TASK predicts that V_O with 2 added F near the m-HfO2(001)/a-SiO2 interface (2.5 Å from interface 1 in m-HfO2) (remark: one site in one model; the same calculation in HSE06 missed its lab check) has a CTL (+1/0) relative to the m-HfO2 VBM of 0.27 eV.